Simulation summary

r2SCAN meta-GGA run on tetragonal La5CuIn4 (No. 123) finished: net moment = 0.03 μB/atom